First-principles data

Task: estimate the HSE06 result for hafnium-site vanadium in monoclinic HfO2 (P21/c, #14) (charge 0, spin 1/2, about C1 symmetry, nucleus: O with 1 V at 1.84 Å and 2 Hf at 2.14 to 2.18 Å, 1.84 Å from the atom with the most spin).
Answer: isotropic ¹⁷O hyperfine coupling a 7.49 MHz, axial ¹⁷O hyperfine coupling b (A∥ = a + 2b) -6.22 MHz, quadrupole coupling eQVzz/h of ¹⁷O -2.65 MHz, field-gradient asymmetry η 0.86, net spin on the atom (in its Voronoi cell) -0.013 electrons and net s spin on the atom (in its PAW sphere) -0.001 electrons

Q: What does DD-PBE0 on HSE06 geometries give for the F_O–N_O pair in sapphire (Al2O3) (charge +1, spin 1/2, about C1 symmetry, nucleus: O with 4 Al at 1.85 to 2.03 Å, 2.72 Å from the atom with the most spin)?
A: The isotropic ¹⁷O hyperfine coupling a is -14.2 MHz, the axial ¹⁷O hyperfine coupling b (A∥ = a + 2b) is -6.39 MHz, the quadrupole coupling eQVzz/h of ¹⁷O is 2.35 MHz and the net spin on the atom (in its Voronoi cell) is 0.036 electrons.